First-principles data

ZrRuP2 (Cmc21) by r2SCAN+rVV10 → formation energy -1.07 eV/atom
Zn3MoO6 (P3) by r2SCAN meta-GGA → formation energy -1.79 eV/atom
RhHfO4 (P21/m) by r2SCAN meta-GGA → density 7.51 g/cm³, cohesive energy 6.06 eV/atom
CuIr2O6 (C2/m) by r2SCAN+U+rVV10 → formation energy -0.76 eV/atom
YGaTiO5 (Pbam) by r2SCAN meta-GGA → density 5.26 g/cm³
MnAu2Sn3 (R-3c) by r2SCAN meta-GGA → largest atomic moment 3.80 μB, magnetisation 0.00 T, size of the spin polarisation at Fermi level 0.00 %, lead of parallel spins over the best other order -35 meV per magnetic atom
AlHf3N5 (Pm) by r2SCAN meta-GGA → net magnetic moment 0.00 μB/atom
Cs3RbPb2Sn2 (Cc) by r2SCAN+rVV10 → net magnetic moment 0.00 μB/atom
Al2RhO5 (P21/c) by r2SCAN meta-GGA → formation energy -2.41 eV/atom
CaAlO2 (Pbam) by r2SCAN meta-GGA → calculated band gap 1.98 eV
Zr2TiN4 (I-42d) by r2SCAN meta-GGA → formation energy -1.62 eV/atom
Cu2AgIn3 (Fmm2) by r2SCAN meta-GGA → density 8.67 g/cm³, energy above competing phases 77 meV/atom, cohesive energy 2.96 eV/atom, states at Fermi level 0.29 per eV per atom